Simulation summary

We ran GGA-PBEsol on the (110) surface plane of Ti2MoAu (space group Fm-3m) (11.1 Å slab) and found that its surface energy σ is 2.16 J/m2.
When the (110) surface plane of Ru2NiAl3 (space group P4/mmm) (6.3 Å slab) is calculated with r²SCAN, the near-Fermi-level density of states (DOS, window half-width ≈ 0.2 eV) is 0.561 states/eV per atom.
We ran DD-RSH-CAM on a neutral H interstitial (H_i) in Cs2PbCl2At2 (space group I4/mmm) (35-site supercell) and found that its net spin magnetic moment per cell is 1 μB.
When the (110) surface plane of Mn2CoAl (space group P4mm) (8.0 Å slab) is calculated with GGA-PBEsol (remark: doubtful), the near-Fermi-level density of states (DOS, window half-width ≈ 0.2 eV) is 0.686 states/eV per atom, the near-EF spin polarization is 16.66 % and the maximum atom-resolved spin moment is 2.725 μB.
We ran HSEsol on the (010) surface plane of MgIn2 (space group Cm) (8.4 Å slab) (remark: doubtful) and found that its near-Fermi-level density of states (DOS, window half-width ≈ 0.2 eV) is 0.350 states/eV per atom.
We ran r2SCAN-L on a Pb substitutional on Al (Pb_Al) (site 2 of 3) in In3Al3P5Sb (space group P3m1) (on 1 of 12 sublattice sites) and found that its near-Fermi-level density of states (DOS, window half-width ≈ 0.4 eV) is 0.081 states/eV per atom.
We ran HSE06+D3(BJ) on a neutral Hf self-interstitial (Hf_i) in Hf2Zr2TaSe10 (space group P-3m1) (45-site supercell) and found that its near-Fermi-level density of states (DOS, window half-width ≈ 0.4 eV) is 0.283 states/eV per atom.
When the neutral As vacancy (V_As) (site 5 of 5) in ordered InP0.375As0.625 (space group R3m) (vs. pure elements, 48 atoms/cell) is calculated with r²SCAN (remark: doubtful), the ΔEf is 2.74 eV.
We ran HSEsol on the (100) surface plane of copper(II) tantalate (CuTa2O6) (space group Imm2) (8.5 Å slab) and found that its net magnetization is 0.11 μB/atom.
When Ag6Al (space group R-3) is calculated with LDA, the calculated band gap Eg is 0.00 eV.
When Mo substituting for Mn in V2CrMn (space group P4/mmm) (1 in 8) is calculated with r²SCAN, the cell parameter a is 4.086 angstrom, the lattice constant c is 2.888 angstrom, the mean dopant–neighbour distance over the 8 closest atoms is 2.548 angstrom and the relative change in mean atomic volume is 1.527 %.
We ran EAM (force field) on Ag4Cu (space group P4/nmm) and found that its average volume per atom is 16.0 Å3/atom.
When Ni8Si7Ge (space group R3) is calculated with OFR2 (remark: doubtful: it includes the strain energy of another functional's geometry), the E_mix (ref. NiSi and NiGe, both P213) is 8.247 meV/atom.
We ran LDA on VHf2Se2S4 (space group C2/m) (remark: doubtful: it includes the strain energy of another functional's geometry) and found that its formation enthalpy is -1.28 eV per atom.
We ran BEEF-vdW on the (100) surface plane of Ag2CuSnSe4 (space group I-42m) (14.2 Å slab) and found that its E_vac − EF is 5.22 eV.
When the neutral Na vacancy (V_Na) (site 2 of 4) in sodium orthotitanate (Na4TiO4) (space group P-1) (36-site supercell) is calculated with GGA-PBEsol, the net spin magnetic moment per cell is 1 μB and the maximum atom-resolved spin moment is 0.202 μB.